When C$_{9}$H$_{10}$CoO$_{9}$ in P-1 is calculated with HSE06, the magnitude of the largest Co magnetic moment within atomic spheres is 2.64 μB. We ran HSE06 on MnMoF5 in C2/c and found that its magnitude of the largest Mn magnetic moment within atomic spheres is 4.17 μB and its magnitude of the largest Mo magnetic moment within atomic spheres is 1.71 μB. We ran HSE06 on Ni$_{2}$K$_{3}$AsO$_{6}$ in C2/m and found that its magnitude of the largest Ni magnetic moment within atomic spheres is 1.71 μB. When Ni$_{2}$MgO$_{4}$ in I4$_{1}$/amd is calculated with HSE06, the magnitude of the largest Ni magnetic moment within atomic spheres is 0.88 μB.